Calculated properties

Ti2O(PO4)2 (C2/m) was studied in r2SCAN, where its specific heat c_v at 298 K equals 0.693 J/(g K).
Cr2VSe4 (C2/m) was studied in r2SCAN, where its specific heat c_v at 298 K equals 0.346 J/(g K).
Within r2SCAN, HfTaO3N (P21) is found to have a specific heat c_v at 298 K of 0.258 J/(g K).
MgNi2O4 (I41/a) was studied in r2SCAN+U, where its specific heat c_v at 298 K equals 0.614 J/(g K).
AgCoInF6 (P-31c) was studied in r2SCAN+U, where its specific heat c_v at 298 K equals 0.495 J/(g K).
Within r2SCAN, KAgO (I4/mmm) is found to have a specific heat c_v at 298 K of 0.410 J/(g K).
RhNbO4 (I41md) was studied in r2SCAN, where its specific heat c_v at 298 K equals 0.423 J/(g K).
green phase Y211 was studied in r2SCAN, where its specific heat c_v at 298 K equals 0.409 J/(g K).
Ag3CuI4 (I-42m) was studied in r2SCAN+rVV10, where its specific heat c_v at 298 K equals 0.219 J/(g K).
Within r2SCAN+rVV10, ZnTe (P6422) is found to have a specific heat c_v at 298 K of 0.250 J/(g K).
Within r2SCAN+rVV10, ordered Sr0.2Ca0.8Te (I4/mmm) is found to have a specific heat c_v at 298 K of 0.273 J/(g K).
Y3InO6 (R-3) was studied in r2SCAN, where its specific heat c_v at 298 K equals 0.421 J/(g K).
Within r2SCAN+rVV10, LaAlTe3 (C2/m) is found to have a specific heat c_v at 298 K of 0.217 J/(g K).
Within r2SCAN+U, trirutile LiFe2F6 (P42nm) is found to have a specific heat c_v at 298 K of 0.810 J/(g K).
Within r2SCAN+rVV10, Sr3GeTe4 (Pmn21) is found to have a specific heat c_v at 298 K of 0.231 J/(g K).
Within r2SCAN+rVV10, In2(N2H6)F8·2H2O (P-1) is found to have a specific heat c_v at 298 K of 0.719 J/(g K).